With DFT-PBEsol, we obtain for Rh2RuO6 in P42/mnm a ΔHf of -0.99 eV per atom.